PET-MAD-S 1.6 (machine-learned potential) run on Au1 Cu3 In1 Sb1 (No. 160) (remark: doubtful: the cell and its end members may not have kept one structure) finished: energy relative to the composition-weighted average of Cu4InSb and Au4InSb in their F-43m forms = -18.62 meV atom⁻¹
GGA-PBEsol run on Cu2Au2InSb (Imm2) (remark: doubtful: the cell and its end members may not have kept one structure) finished: energy relative to the composition-weighted average of Cu4InSb and Au4InSb in their F-43m forms = -29.02 meV atom⁻¹